* Ti6FeTeS (P-6): PET-OMat-S (machine-learned potential) E_f -0.58 eV per atom
* Zn3GeO4 (No. 160): vdW-DF-cx (remark: doubtful: it includes the strain energy of another functional's geometry) E_f -1.47 eV per atom
* CdAs2 (I4122): PET-OMAD-S (machine-learned potential) E_f -0.04 eV per atom; vs expt.: formation enthalpy = -4.2 kcal/mol (298 K)
* Ru3PtSiGe3 (No. 6): SevenNet-l3i5 (machine-learned potential) E_f -0.40 eV per atom
* SnZrSe4, 2D slab: LDA (remark: doubtful: it includes the strain energy of another functional's geometry) E_f -0.72 eV per atom
* TiCrCN (No. 47): PBE (remark: doubtful: it includes the strain energy of another functional's geometry) E_f -0.71 eV per atom
* MoTaN2 (No. 156): PET-OMat-S (machine-learned potential) E_f -0.49 eV per atom
* zirconium(I) chloride (ZrCl) (No. 186): PBEsol (remark: doubtful: it includes the strain energy of another functional's geometry) E_f -0.99 eV per atom; vs expt.: ZrCl (R-3m): formation enthalpy = -63 kcal/mol (single crystal, 298.15 K)
* ScInN2 (P3m1): PBE E_f -0.78 eV per atom
* MgMnSc4Se8 (F-43m): PBEsol E_f -1.44 eV per atom
* YAlSe3 (R3c): PBE E_f -1.26 eV per atom
* WTi (No. 146): PET-OMat-S (machine-learned potential) E_f 0.05 eV per atom
* PbC11 (No. 187): PET-OMat-S (machine-learned potential) (remark: doubtful: it includes the strain energy of another functional's geometry) E_f 2.28 eV per atom
* ordered ZrAsCl0.5Br0.5, 2D slab: PBE (remark: doubtful: it includes the strain energy of another functional's geometry) E_f -1.02 eV per atom
* AlLuGa2O6 (No. 146): PBE E_f -2.47 eV per atom
* Ga3AlN2As2 (Cm): PBEsol E_f -0.18 eV per atom
* ordered Mg0.5Zn0.5In2N2F2 (No. 216): PBEsol (remark: doubtful: it includes the strain energy of another functional's geometry) E_f -0.84 eV per atom
* In2GaSe3 (C2/m): LDA E_f -0.47 eV per atom
* YScGe (I4/mmm): PET-OMat-S (machine-learned potential) E_f -0.75 eV per atom
* Hf3SrBa2O9 (No. 164): r²SCAN+rVV10 (remark: doubtful: it includes the strain energy of another functional's geometry) E_f -3.78 eV per atom
* LaIn3 (Pm-3m): PBEsol E_f -0.51 eV per atom; vs expt.: formation enthalpy = -209 kJ/mol (AuCu3 type, 298 K, calorimetry)
* ordered In0.5Ga0.5Te (No. 123): SevenNet-l3i5 (machine-learned potential) E_f -0.24 eV per atom
* Co6WTa (No. 187): LDA (remark: doubtful: it includes the strain energy of another functional's geometry) E_f -0.27 eV per atom
* BaTiO3 (Amm2): PBEsol E_f -3.23 eV per atom; vs expt.: BaTiO3 (P4mm): formation enthalpy = -1659.8 kJ/mol (298 K)
* GeSSe (No. 12): LDA E_f -0.25 eV per atom
* Sn2MoSe6 (No. 148): PET-OMat-S (machine-learned potential) (remark: doubtful: it includes the strain energy of another functional's geometry) E_f -0.33 eV per atom
* AlSc2As3 (No. 187): PET-OMat-S (machine-learned potential) E_f -0.84 eV per atom
* cubic Laves phase Ir2Ca: PBEsol E_f -0.42 eV per atom
* In5BN6 (No. 156): PET-OMAD-S (machine-learned potential) E_f 0.10 eV per atom
* InAgBa6 (No. 187): r2SCAN E_f -0.10 eV per atom
* Ni3Pr2Ge5 (No. 72): PBE E_f -0.66 eV per atom
* ZrV2Si2 (No. 139): MACE-MPA-0 (machine-learned potential) E_f -0.61 eV per atom